Computed values

With r²SCAN, we obtain for rhombohedral CsBe₂PuF₈ (space group R32) a site moments (Pu) of 4.40 μB. Calculations on monoclinic RbPbVBr₆ (space group C2) with r2SCAN+U+rVV10 yield a site moments (V) of 1.86 μB. With r2SCAN+U, we obtain for tetragonal Sr₂FeTcO₆ (space group I4/m) a site moments (Fe) of 3.93 μB and a site moments (Tc) of -1.00 μB. With r²SCAN, we obtain for tetragonal Sc₂ZrAl₅ (space group I4/mmm) a site moments (Sc) of 0.22 μB. With r2SCAN+U, we obtain for Li4FePtO6 (space group C2) a site moments (Fe) of 3.78 μB and a site moments (Pt) of -0.17 μB. Calculations on triclinic BaPu₂Cl₈ (space group P1̄) with r2SCAN+rVV10 yield a site moments (Pu) of 4.74 μB. Calculations on trigonal K₃Cu₂HgF₉ (space group P3̄m1) with r²SCAN yield a site moments (Cu) of 0.76 μB. Calculations on orthorhombic CrCo₅Ir₆ (space group Immm) with r²SCAN yield a site moments (Cr) of -2.48 μB. Calculations on GdY(PO4)2 (space group I-4m2) with r²SCAN yield a site moments (Gd) of 6.88 μB. With r²SCAN, we obtain for monoclinic Fe₂CoPt₈ (space group C2/m) a site moments (Fe) of 3.44 μB and a site moments (Co) of 2.26 μB. With r2SCAN+rVV10, we obtain for monoclinic Tl₄PuSe₄ (space group C2/m) a site moments (Pu) of 4.25 μB. Calculations on monoclinic Na₂MnTiSe₄ (space group P2/m) with r²SCAN yield a site moments (Mn) of 4.27 μB and a site moments (Ti) of 0.40 μB. Calculations on orthorhombic SrVO₃ (space group Cmcm) with r2SCAN+U yield a site moments (V) of 0.74 μB. Calculations on orthorhombic YFe₂Al (space group Pmma) with r²SCAN yield a site moments (Y) of -0.17 μB and a site moments (Al) of -0.08 μB. With r2SCAN+rVV10, we obtain for monoclinic K₂NpPuSe₄ (space group P2/m) a site moments (Np) of 3.73 μB and a site moments (Pu) of 4.86 μB. Calculations on CaFe2Ni3 (space group P6/mmm) with r²SCAN yield a site moments (Ca) of -0.09 μB, a site moments (Fe) of 3.00 μB and a site moments (Ni) of 0.75 μB.